Computed values

Formula  Space group  Case  Theory  Remark  Result
single Ar atom on a freestanding h-BN monolayer with one B vacancy  -  -  HSE06-D3(BJ) on r2SCAN+rVV10 geometries  r2SCAN+rVV10 missed its lab check on the few such cases measured; partly strain, at r2SCAN+rVV10's lattice constant  potential energy at the permeation saddle point relative to infinite gas–sheet separation 5.47 eV; permeation barrier from the physisorbed state 5.56 eV
a single Ir adatom at an A step (with a square microfacet), with Si in every second site of its edge, of Ir(111)  -  -  transition-state theory on RPBE with r2SCAN+rVV10's prefactor  the same calculation in r2SCAN+rVV10 missed its lab check on barriers; the added element's arrangement is assumed; the prefactor is assumed, and may be tenfold off  interlayer mass-transport rate per path, exchange mechanism, downward, at 25 °C 8.9e+10 s⁻¹
Ru(0001), with a quarter layer of O in hcp hollows (2×2)  -  C atom (bonded to 3 H and C; 2.4 Å above the adsorbate-free surface's top heavy atom) of intact adsorbed C2H6, coverage 0.99 per nm²  RPBE ΔSCF on r2SCAN+rVV10 geometries  -  binding energy E_b of the carbon 1s level with respect to the Fermi energy after calibration to one experimental line 284.44 eV
Al(CH3CH(CH2)CH3)2Br adsorbed on the Al-terminated Al3Ta(110) surface  -  -  rev-vdW-DF2  some starts fell apart, so it may be short-lived  ΔE_ZPE upon adsorption -0.01 eV; net atoms-in-molecules (AIM) charge of the adsorbate -0.85 e; Δφ on adsorption at 1.86 nm² per adsorbate -0.05 eV; highest unscaled harmonic adsorbate frequency ω_max 3000 cm⁻¹
monoclinic InGaZnO4  #10  Sn–vacancy defect pair (Sn_Ga–V_O), ordered cation arrangement, at the O site with 1 Ga and 3 In nearest neighbours, mean distance 2.15 Å, net magnetization 0 μB in charge state +3 and 1 μB in charge state +2, metastable structure in charge state +2  HISS  one charge is never the lowest (negative U); the pair isn't bound at some charges; from an extrapolated curve; such values missed their lab check  Franck–Condon relaxation energy in charge state +2 after a vertical transition from charge state +3 1.42 eV; S (q = +2, from the q = +3 geometry) 62
amorphous phase of In-Ga-Zn-O with 5:1:3 cation stoichiometry  -  H atom (of a hydroxyl; nearest O at 0.966 and 2.49 Å; its O has Ga at 1.90 Å (which has 4 O), Zn at 1.99 Å (4 O)) at interstitial H (charge +1; as a hydroxyl; nearest metals Ga at 2.4 Å, Zn at 2.5 Å, Zn at 2.6 Å, Zn at 3.1 Å and Ga at 3.2 Å)  HSE06 on r2SCAN geometries  such values missed their lab check, which had only other elements; a learned potential made the glass; includes a lasting rearrangement of the glass  ²H quadrupole coupling constant C_Q 0.299 MHz; electric field gradient asymmetry parameter 0.06
gaseous Ca(allyl)  -  name: (allyl)calcium  r2SCAN-D4//ωB97X-D3(BJ)  not checked against measurements  IP_vert 5.25 eV; adiabatic ionization energy 5.19 eV; EA_vert 0.60 eV; electron affinity (adiabatic) 0.67 eV; VDE of the anion 0.71 eV
amorphous Al2O3 with 7.2 OH groups/nm²  -  surface O atom (bonded to O and 2 Al; 2.3 Å below the adsorbate-free surface's top heavy atom) beside reacted F2 (split into 2 × F (on Al)), adsorption density 0.90 nm⁻²  r2SCAN on r2SCAN+rVV10 geometries  one small patch, and a learned potential made the glass; the surface is metastable, as it has a lower form; other products may be lower; less sure, as electrons probably drifted into a level that the hole pulls down  Bader charge of O with the core hole (hole charge included) -0.51 e
gas-phase dissociative attachment (e + TaCl4(OAc) → OAc + TaCl4⁻)  -  -  B2GP-PLYP-D3(BJ)//ωB97X-D3(BJ)  not checked against measurements; a ground state's spin is unsure  thermochemical reaction threshold ΔE(0 K) 2.71 eV
ZrReSi  P-62m  r2SCAN structure  r2SCAN + Boltzmann transport with a constant mean free path  not checked against measurements  transverse orbital magnetoresistance ratio averaged over three axes for field times mean free path of 100 T nm 1.3 %; transverse orbital magnetoresistance ratio averaged over three axes for field times mean free path of 1000 T nm 31 %; orbital LMR at B × MFP = 100 T nm (mean of three axes) 0.62 %; orbital LMR at B × MFP = 1000 T nm (mean of three axes) 8.3 %
Si(110) surface with all other sites capped by H  -  loss peak (mostly the symmetric C-H stretch of CH3 bonded to Si) in the infrared difference spectrum (after less before, reacting groups only, field normal to the surface, 20 cm-1 line width) of the step SiH2CH3* → SiH* + CH4(g) (at two bonded surface atoms (Si-SiH2CH3 and Si-H)), 1.3 nm² supercell  r2SCAN+rVV10  the product may have lower forms  wave number (harmonic) 3024 cm⁻¹
Zr2Ni2Sn  P42/mnm  r2SCAN structure  r2SCAN + spin-orbit coupling + Boltzmann transport with a constant mean free path  not checked against measurements  transverse orbital magnetoresistance ratio averaged over three axes for field times mean free path of 100 T nm 3.4 %; transverse orbital magnetoresistance ratio averaged over three axes for field times mean free path of 1000 T nm 88 %; orbital LMR at B × MFP = 100 T nm (mean of three axes) 0.94 %; orbital LMR at B × MFP = 1000 T nm (mean of three axes) 15 %